DFT results

| Crystal | Space group | Theory | Result |
|---|---|---|---|
| Sr5In2As6 | Pbam, orthorhombic | r2SCAN+rVV10 | main component V_zz of the EFG tensor at In 11.2 ×10²¹ V/m²; electric field gradient asymmetry η at the indium nucleus 0.09; magnitude of the In quadrupole coupling constant 209 MHz; highest NQR transition frequency for In 34.8 MHz |
| CrF3 | Fd-3m, cubic | r2SCAN+U | main component V_zz of the EFG tensor at Cr 0.133 ×10²¹ V/m²; electric field gradient asymmetry η at the chromium nucleus 0.11; magnitude of the Cr quadrupole coupling constant 0.484 MHz; highest NQR transition frequency for Cr 0.242 MHz; main component V_zz of the EFG tensor at F 12.6 ×10²¹ V/m²; electric field gradient asymmetry η at the fluorine nucleus 0.31 |
| Ba2Ag3ZnIn4 | P-4m2, tetragonal | r2SCAN | main component V_zz of the EFG tensor at Ba 2.57 ×10²¹ V/m²; electric field gradient asymmetry η at the barium nucleus 0.02; magnitude of the Ba quadrupole coupling constant 14.6 MHz; highest NQR transition frequency for Ba 7.32 MHz; main component V_zz of the EFG tensor at Zn -0.67 ×10²¹ V/m²; electric field gradient asymmetry η at the zinc nucleus 0.00 |
| Mn3NiPd12 | P4/mmm, tetragonal | r2SCAN | main component V_zz of the EFG tensor at Ni 4.38 ×10²¹ V/m²; electric field gradient asymmetry η at the nickel nucleus 0.00; magnitude of the Ni quadrupole coupling constant 17.2 MHz; highest NQR transition frequency for Ni 8.58 MHz |
| ThRu2P2 | Pnma, orthorhombic | r2SCAN | main component V_zz of the EFG tensor at Th -15.2 ×10²¹ V/m²; electric field gradient asymmetry η at the thorium nucleus 0.31; magnitude of the Th quadrupole coupling constant 1146 MHz; highest NQR transition frequency for Th 338 MHz |
| Sr4Fe3InO12 | Im-3m | r2SCAN+U | main component V_zz of the EFG tensor at In 0.00 ×10²¹ V/m² |
| cristobalite-like BPO4 | - | r2SCAN | main component V_zz of the EFG tensor at B -0.074 ×10²¹ V/m²; electric field gradient asymmetry η at the boron nucleus 0.00; magnitude of the B quadrupole coupling constant 0.072 MHz; highest NQR transition frequency for B 0.036 MHz; main component V_zz of the EFG tensor at P -0.46 ×10²¹ V/m²; electric field gradient asymmetry η at the phosphorus nucleus 0.00 |
| TaNb2AlB8 | P6/mmm, hexagonal | r2SCAN | main component V_zz of the EFG tensor at Ta 10.4 ×10²¹ V/m²; electric field gradient asymmetry η at the tantalum nucleus 0.00; magnitude of the Ta quadrupole coupling constant 799 MHz; highest NQR transition frequency for Ta 171 MHz; main component V_zz of the EFG tensor at Nb 3.98 ×10²¹ V/m²; electric field gradient asymmetry η at the niobium nucleus 0.00 |
| LaAgPoS | R-3m, rhombohedral | r2SCAN+rVV10 | main component V_zz of the EFG tensor at Po 10.6 ×10²¹ V/m²; electric field gradient asymmetry η at the polonium nucleus 0.00; main component V_zz of the EFG tensor at S -0.79 ×10²¹ V/m²; electric field gradient asymmetry η at the sulfur nucleus 0.00; magnitude of the S quadrupole coupling constant 1.32 MHz; highest NQR transition frequency for S 0.659 MHz |
| NaInHfCl6 | P-31c | r2SCAN+rVV10 | main component V_zz of the EFG tensor at Cl 6.70 ×10²¹ V/m²; electric field gradient asymmetry η at the chlorine nucleus 0.33; magnitude of the Cl quadrupole coupling constant 13.2 MHz; highest NQR transition frequency for Cl 6.74 MHz |
| RuV3S6 | P6322 | r2SCAN | main component V_zz of the EFG tensor at Ru 4.40 ×10²¹ V/m²; electric field gradient asymmetry η at the ruthenium nucleus 0.00; magnitude of the Ru quadrupole coupling constant 48.9 MHz; highest NQR transition frequency for Ru 14.7 MHz; main component V_zz of the EFG tensor at S 4.01 ×10²¹ V/m²; electric field gradient asymmetry η at the sulfur nucleus 0.35 |
| filled skutterudite LaPt4Ge12 | - | r2SCAN | main component V_zz of the EFG tensor at La 0.00 ×10²¹ V/m²; main component V_zz of the EFG tensor at Ge 5.87 ×10²¹ V/m²; electric field gradient asymmetry η at the germanium nucleus 0.15; magnitude of the Ge quadrupole coupling constant 27.8 MHz; highest NQR transition frequency for Ge 4.63 MHz |
| KBeScS3 | Cmcm | r2SCAN | main component V_zz of the EFG tensor at K -1.07 ×10²¹ V/m²; electric field gradient asymmetry η at the potassium nucleus 0.71; magnitude of the K quadrupole coupling constant 1.56 MHz; highest NQR transition frequency for K 0.841 MHz; main component V_zz of the EFG tensor at Be -0.32 ×10²¹ V/m²; electric field gradient asymmetry η at the beryllium nucleus 0.49 |
| ordered ZnTe0.2Se0.8 | I-4m2, tetragonal | r2SCAN | main component V_zz of the EFG tensor at Te 9.39 ×10²¹ V/m²; electric field gradient asymmetry η at the tellurium nucleus 0.00 |
| Au4In2AlSn3 | P3m1, trigonal | r2SCAN | main component V_zz of the EFG tensor at Al -0.09 ×10²¹ V/m²; electric field gradient asymmetry η at the aluminum nucleus 0.00; magnitude of the Al quadrupole coupling constant 0.304 MHz; highest NQR transition frequency for Al 0.091 MHz |
| Sr2TiRuO6 | P4/mmm, tetragonal | r2SCAN | main component V_zz of the EFG tensor at Sr 0.21 ×10²¹ V/m²; electric field gradient asymmetry η at the strontium nucleus 0.00; magnitude of the Sr quadrupole coupling constant 1.57 MHz; highest NQR transition frequency for Sr 0.261 MHz; main component V_zz of the EFG tensor at Ti 0.41 ×10²¹ V/m²; electric field gradient asymmetry η at the titanium nucleus 0.00 |
| RbCuPtSe3 | P2_1/m, monoclinic | r2SCAN+rVV10 | main component V_zz of the EFG tensor at Rb -3.32 ×10²¹ V/m²; electric field gradient asymmetry η at the rubidium nucleus 0.85; magnitude of the Rb quadrupole coupling constant 10.7 MHz; highest NQR transition frequency for Rb 5.97 MHz; main component V_zz of the EFG tensor at Cu -1.83 ×10²¹ V/m²; electric field gradient asymmetry η at the copper nucleus 0.82 |
| La5Ge3C | P6_3/mcm, hexagonal | r2SCAN | main component V_zz of the EFG tensor at Ge 10.2 ×10²¹ V/m²; electric field gradient asymmetry η at the germanium nucleus 0.17; magnitude of the Ge quadrupole coupling constant 48.3 MHz; highest NQR transition frequency for Ge 8.04 MHz; main component V_zz of the EFG tensor at C -0.88 ×10²¹ V/m²; electric field gradient asymmetry η at the carbon nucleus 0.00 |
| Ti3GaCN | P-3m1 | r2SCAN | main component V_zz of the EFG tensor at Ga -15.1 ×10²¹ V/m²; electric field gradient asymmetry η at the gallium nucleus 0.00; magnitude of the Ga quadrupole coupling constant 62.3 MHz; highest NQR transition frequency for Ga 31.2 MHz; main component V_zz of the EFG tensor at C 0.48 ×10²¹ V/m²; electric field gradient asymmetry η at the carbon nucleus 0.00 |
| Ca2RuGa6 | P-3m1, trigonal | r2SCAN | main component V_zz of the EFG tensor at Ca 1.72 ×10²¹ V/m²; electric field gradient asymmetry η at the calcium nucleus 0.00; magnitude of the Ca quadrupole coupling constant 1.70 MHz; highest NQR transition frequency for Ca 0.364 MHz; main component V_zz of the EFG tensor at Ru -1.49 ×10²¹ V/m²; electric field gradient asymmetry η at the ruthenium nucleus 0.00 |
| Ca3GaSb3 | Pnma | r2SCAN+rVV10 | main component V_zz of the EFG tensor at Ga -0.90 ×10²¹ V/m²; electric field gradient asymmetry η at the gallium nucleus 0.81; magnitude of the Ga quadrupole coupling constant 3.74 MHz; highest NQR transition frequency for Ga 2.06 MHz |
| K2AcNpO6 | P2_1/c, monoclinic | r2SCAN | main component V_zz of the EFG tensor at Np 2.48 ×10²¹ V/m²; electric field gradient asymmetry η at the neptunium nucleus 0.90 |
| SrCu4Al2 | I4/mcm, tetragonal | r2SCAN | main component V_zz of the EFG tensor at Sr 11.7 ×10²¹ V/m²; electric field gradient asymmetry η at the strontium nucleus 0.00; magnitude of the Sr quadrupole coupling constant 86.1 MHz; highest NQR transition frequency for Sr 14.3 MHz; main component V_zz of the EFG tensor at Cu -3.00 ×10²¹ V/m²; electric field gradient asymmetry η at the copper nucleus 0.27 |
| Gd5O4(TeO3)2Cl3 | C2/m | r2SCAN | main component V_zz of the EFG tensor at Te -49.0 ×10²¹ V/m²; electric field gradient asymmetry η at the tellurium nucleus 0.16 |